Calculated properties

Calculations on Ru2GeSn (space group P4/mmm) with DFT (PBEsol) yield a min. optical phonon freq. at Γ (imag. as negative) of 106.0 cm^-1.
With DFT (PBEsol), we obtain for TaNb4Mo5 (space group P4/mmm) a min. optical phonon freq. at Γ (imag. as negative) of 49.58 cm^-1.
Calculations on Ti6In2N (space group Fm-3m) with DFT (PBEsol) yield a min. optical phonon freq. at Γ (imag. as negative) of 76.89 cm^-1.
Calculations on AuCuSn2 (space group P-3m1) with DFT (PBEsol) yield a min. optical phonon freq. at Γ (imag. as negative) of 35.34 cm^-1.
With DFT (PBEsol), we obtain for Zr$_{2}$YCa$_{3}$N$_{6}$ (space group C2/m) a min. optical phonon freq. at Γ (imag. as negative) of 156.7 cm^-1.
Calculations on ZnSnS$_{2}$ (space group Cm) with rVV10 (remark: doubtful: it relaxed to a cell whose proportions differ from the given one's by over 8%) yield a min. optical phonon freq. at Γ (imag. as negative) of 73.32 cm^-1.
Calculations on Zn$_{6}$Se$_{5}$Te (space group P31m) with DFT (PBEsol) yield a min. optical phonon freq. at Γ (imag. as negative) of 51.03 cm^-1.
Calculations on Pd$_{2}$Co$_{5}$Fe (space group P3m1) with MACE-MPA-0 (machine-learned potential) yield a min. optical phonon freq. at Γ (imag. as negative) of 41.30 cm^-1.